{"formula": "2H-TaS2", "sg": "P63/mmc", "case": "sheet, 4 layers", "xc": "vdW-DF-C09", "electronic density of states near the Fermi level (within about 0.2 eV) [states/eV per atom]": 0.745}